Simulation summary

Compound; Space group; System; Theory; Remark; Result; observed
Li2CoSiO4; Pmn21; -; r2SCAN+U; -; "largest atomic moment 2.51 μB; magnetisation 0.00 T; lead of parallel spins over the best other order -5 meV per magnetic atom"; -
TiWC2; I41/amd; -; r²SCAN; -; net magnetic moment 0.00 μB/atom; -
MgZnAl2GeTe3; Pmm2; -; a search for surface states (r2SCAN); -; "calculated reach of empty surface states into the gap 0.37 eV; calculated reach of filled surface states into the gap 0.53 eV; calculated part of the gap that surface states fill 0.90 eV"; -
Ag2BaSiSe4; P3121; -; r2SCAN+rVV10; -; "density 5.41 g/cm³; energy above competing phases 15 meV/atom; cohesive energy 3.93 eV/atom"; Ag2BaSiSe4 (tetragonal, I-42m): density 5.631 g/cm³ (calculated from X-ray cell)
KH2S3; P-1; -; r2SCAN+rVV10; -; formation energy -0.48 eV/atom; -
BiO2; P2/c; -; r²SCAN; -; formation energy -1.07 eV/atom; -
CuLu2CsTeSe3; Cmcm; -; r2SCAN+rVV10; -; volume 27.3 Å³/atom; -
VNdO4; P21/c; -; r²SCAN; -; "density 5.37 g/cm³; energy above competing phases 32 meV/atom"; -
Ga6Ba4O13; I-43m; -; HSE06; -; calculated least direct gap 4.02 eV; -
Ga2InP3; Cc; start: r²SCAN; G₀W₀@r2SCAN; -; "least direct gap by G0W0 from r2SCAN 2.24 eV; excess of the least direct gap over the band gap by G0W0 from r2SCAN 0.00 eV"; -
AlCo6Si; P4/mmm; -; r²SCAN; -; formation energy -0.24 eV/atom; -
FeO; P-1; -; r2SCAN+U+rVV10; -; formation energy -1.45 eV/atom; FeO (wustite, Fm-3m): formation enthalpy -63.7 kcal/mol (298 K)
In3Hf2Sc7Ba2C3O2; P4mm; -; r²SCAN; -; net magnetic moment 0.00 μB/atom; -
Ac2La6O10NF; P2/m; -; r²SCAN; -; bulk modulus 112 GPa; -
Ca3Ge2; R-3; (02-21) surface; r²SCAN; may be polar; surface energy 0.77 J/m2; -
Cr5S8; C2/m; -; r²SCAN; -; formation energy -0.96 eV/atom; -
Sn2Zn5Si3N10; I-4; Al-on-Si substitution (Al_Si); the study of a defect (r2SCAN+rVV10, against HSE06's band edges); -; defect's formation energy in mid-gap, under the growth that favours it 0.43 eV; -
BeCuP; P4/nmm; -; r²SCAN; -; calculated band gap 0.77 eV; -
Zn12AuHf11O36; P1; -; HSE06; -; calculated band gap 2.00 eV; -
PbSrSe2; Fd-3m; Na-on-Sr substitution (Na_Sr); the study of a defect (r2SCAN, along one configuration coordinate); -; "width of the defect's emission band at half its height, at 300 K 0.37 eV; defect's Huang-Rhys factor 30.5"; -
Ga8Ir7Ru9Ti8H; Imm2; no spin; r²SCAN; -; volume 13.7 Å³/atom; -
Be2AlCN; P63/mmc; -; r²SCAN; -; volume 8.1 Å³/atom; -
AgCs2I3; Pnma; -; r2SCAN+rVV10; -; formation energy -1.29 eV/atom; -
(31-1) Ta2Sn2O7 surface; C2/c; -; r2SCAN+rVV10; -; surface energy 0.87 J/m2; -